Calculated properties

Formula  Symmetry  Case  Theory  Remark  Result
wurtzite GaN  -  complex formed by a Ga vacancy defect and Mg at the Ga position, spin state with total moment 2 μB for defect charge 0 and 3 μB for defect charge -1, metastable form of the defect at charge 0  HISS  may be a broken-symmetry spin state; the spin is unsure; this method missed its lab check  acceptor ionization energy (0/-) 1.61 eV; acceptor level (0/-) below E_c 2.45 eV
diamond (C)  -  Re on a lattice site, total magnetization (μB): 2 for q = +1, 1 for q = 0  DD-r²SCAN  -  donor level (+/0) above E_v 1.74 eV; donor ionization energy (+/0) 3.85 eV
rutile MgF2  P4_2/mnm, no. 136  Rh at the Mg position  DD-RSH-CAM  less sure for a partly filled d or f shell; the carriers may be the host's own; a charge may not be stable; the host's gap may be too wide  double donor level (2+/+) above E_v 3.47 eV; double donor level (2+/+) below E_c 10.74 eV
quartz (SiO2)  P3_221, no. 154  complex formed by the H interstitial and an O vacancy defect, total magnetization (μB): 0 for q = +3, 1 for q = +2  HISS  one charge is never the lowest (negative U); the pair isn't bound at some charges; an unsure charge correction; this method missed its lab check  triple donor level (3+/2+) above E_v 3.94 eV; triple donor level (3+/2+) below E_c 5.03 eV
β-Ga2O3  -  complex formed by the H interstitial and a Ga vacancy defect, 4-fold O-coordinated Ga site, mean distance 1.84 Å, total magnetic moment 1 μB for q = -1 and 0 μB for q = -2, metastable configuration for q = -2  HISS  this method missed its lab check  double acceptor level (-/2-) above E_v 2.91 eV; double acceptor level (-/2-) below E_c 2.48 eV
Rh atom dissolved interstitially in amorphous Si2N2O  -  energetically preferred site of each cell, arithmetic mean over cells  PBEsol on r²SCAN geometries  not checked against measurements; a learned potential made the glass; the guest binds to a flaw of the glass in some cells; this method may prefer other sites; inside a band  double donor level (2+/+) above E_v -0.15 eV
4H-SiC  -  complex formed by a Si vacancy defect and Ti at the Si position, Si_h–Si_k site pair, M(q = -2) = 2 μ_B, M(q = -3) = 1 μ_B  DFT-HSE06  -  triple acceptor level (2-/3-) above E_v 2.60 eV; triple acceptor level (2-/3-) below E_c 0.54 eV
monoclinic ZrO2  P2_1/c, no. 14  complex formed by Y at the Zr position and La at the Zr position, lowest-energy configuration for each charge state  DD-r²SCAN  the pair may not be bound; its two charges lie on unlike sites or axes; not checked against measurements  transition level (0/2-) above E_v 1.41 eV; dε(0/-2)/dP, referenced to the VBM 11 meV/GPa; rate of change with pressure of E_C − E_T for the (0/-2) level -9 meV/GPa
cubic Ga3AlP4  P-43m, no. 215  Au at the Al position, alloy with an ordered atomic arrangement  DD-RSH-CAM  spin-orbit coupling matters here, and is left out; less sure for a partly filled d or f shell  donor level (+/0) above E_v 0.31 eV; donor ionization energy (+/0) 2.07 eV; acceptor ionization energy (0/-) 0.86 eV; acceptor level (0/-) below E_c 1.52 eV; double acceptor level (-/2-) above E_v 1.22 eV; double acceptor level (-/2-) below E_c 1.16 eV
InAlP2  P-4m2  Pt on In's site  r²SCAN with HSE06 band edges  spin-orbit coupling matters here, and is left out; less sure for a partly filled d or f shell  donor level (+/0) above E_v 0.56 eV; donor ionization energy (+/0) 1.71 eV; acceptor ionization energy (0/-) 1.12 eV; acceptor level (0/-) below E_c 1.14 eV; double acceptor level (-/2-) above E_v 1.72 eV; double acceptor level (-/2-) below E_c 0.55 eV
HfZrO4  Pc, no. 7  complex formed by the H interstitial and Ta at the Hf position, chemically ordered alloy, most stable configuration at every charge state  DD-r²SCAN  not checked against measurements  acceptor ionization energy (0/-) 5.13 eV; dε(0/-1)/dP, referenced to the VBM 19 meV/GPa; rate of change with pressure of E_C − E_T for the (0/-1) level -6 meV/GPa
α-TeO2  P4_12_12, no. 92  Se at the O position  r²SCAN with HSE06 band edges  the host's gap may be too narrow  transition level (2+/0) above E_v 1.48 eV; transition level (2+/0) below E_c 2.69 eV
monoclinic HfO2  P21/c  W on Hf's site next to interstitial H, net spin 1 μB at charge 0 and 2 μB at charge -1  HISS  this method missed its lab check  acceptor ionization energy (0/-) 5.22 eV; acceptor level (0/-) below E_c 1.36 eV